Simulation summary

Task: estimate the optB88-vdW//r2SCAN+rVV10 result for the reaction [C4H10O3P]* + Ru(chd)(CO)3 → [C4H10O3P]Ru(chd)(CO)2* + CO (Ru(chd)(CO)3 = tricarbonyl(1,3-cyclohexadiene)ruthenium) at a full inhibitor layer of butylphosphonic acid (bound by BuPO3H2 + OH* → PC4H10O3* + H2O; 0.7 per nm²) on methylated a-SiO2 representing SiOCH, with surface densities of 2.8 nm⁻² for Si-CH3 and 1.4 nm⁻² for OH (1.45 nm² supercell) (remark: not checked against measurements; an unconfirmed saddle; one patch of a glass that a learned potential made; the slab may have a lower form).
Answer: ETS − E(separated reactants) 1.53 eV and activation barrier relative to the adsorbed state 2.42 eV